* 2H-MoS2:As (P63/mmc, [As] = 3.7×10²⁰ cm⁻³, 1% of S sites), layered bulk, neutral dopants in a periodic supercell, undoped r2SCAN+rVV10 lattice parameters, without SOC: r2SCAN on r2SCAN+rVV10 geometries (remark: not checked against measurements) energy of the conduction valley at K relative to the band edge (undoped host) 0.064 eV, change on doping in the energy of the conduction valley at K relative to the band edge 0.004 eV
* hexagonal MoTe2 (2H, P63/mmc) with 6.25% P occupancy of the Te site (1.6×10²¹ P atoms/cm³), layered bulk, neutral dopants in a periodic supercell, undoped r2SCAN+rVV10 lattice parameters, without SOC: HSE06 on r2SCAN+rVV10 geometries (remark: not checked against measurements; its carriers are neither clearly free nor bound) energy of the conduction valley at K relative to the band edge (undoped host) 0.175 eV, change on doping in the energy of the conduction valley at K relative to the band edge -0.142 eV, depth of the valence valley at K below the valence band edge (undoped host) 0.054 eV